First-principles data

Zn4Li4AsP3 in P-43m was studied in HSE06@PBE, where its computed band gap equals 1.7 eV.
Within WC, ordered Sn0.5Ge0.5O2 in Pmmm is found to have a computed band gap of 0.7 eV.